{"formula": "Be2 N6 Si3 Zn1", "sg": "Pm, No. 6", "xc": "DFT-r2SCAN", "crystal density [g/cm^3]": 3.88, "energy above the convex hull of competing phases [meV/atom]": 79, "E_coh [eV/atom]": 5.49}
{"formula": "C1 Co1 Fe2 Nb3", "sg": "Fd-3m, No. 227", "xc": "DFT-r2SCAN", "compression modulus [GPa]": 200}
{"formula": "Mg1 Mn1 Ta2", "sg": "Fm-3m, No. 225", "case": "ISPIN = 1", "xc": "DFT-r2SCAN", "average volume per atom [A^3/atom]": 15.8}
{"formula": "Mg1 Sb2 Sn2", "sg": "P-3m1, No. 164", "xc": "r2SCAN+rVV10", "average volume per atom [A^3/atom]": 28.0}
{"formula": "Cu2 O4 Si1", "sg": "P42/mcm, No. 132", "xc": "r2SCAN+U", "largest altermagnetic band splitting [eV]": 0.20, "mean altermagnetic band splitting [eV]": 0.029, "energy of the lowest non-altermagnetic order relative to the lowest altermagnetic order [meV per magnetic atom]": 0.0}
{"formula": "Al4 Co1 Fe2 Ni5", "sg": "P-3m1, No. 164", "xc": "DFT-r2SCAN", "formation energy from the elements [eV/atom]": -0.45}
{"formula": "Br1 Cl3 Re1", "sg": "Pbca, No. 61", "xc": "r2SCAN+rVV10", "crystal density [g/cm^3]": 4.83, "energy above the convex hull of competing phases [meV/atom]": 15, "E_coh [eV/atom]": 3.44}
{"formula": "Pd2VSe6", "sg": "P-3m1", "xc": "DFT-r2SCAN", "calculated Eg [eV]": 0.00}
{"formula": "ZnSeF6", "sg": "P-1", "xc": "r2SCAN+rVV10", "crystal density [g/cm^3]": 3.84, "energy above the convex hull of competing phases [meV/atom]": 28, "E_coh [eV/atom]": 3.31}
{"formula": "Mn3 Te4", "sg": "C2/m, No. 12", "case": "double counting: fixed, bands: pbesol, kelvin: 600", "xc": "PBEsol+DMFT at 600 K with a fixed double counting", "smaller of the magnetic-ion shares of the valence and conduction band edge states in DMFT, taken as 0 when no gap exists or a wide band sets it [%]": 0.00, "average long-lived magnetic moment of the Mn atoms from DMFT [Bohr magnetons]": 3.89}
{"formula": "CuMgFeTiO5", "sg": "P21", "xc": "r2SCAN+U", "net magnetic moment μ [μB per atom]": 0.00}
{"formula": "Br1 In3 Te4", "sg": "C2, No. 5", "xc": "rev-vdW-DF2", "crystal density [g/cm^3]": 5.34, "energy above the convex hull of competing phases [meV/atom]": 49}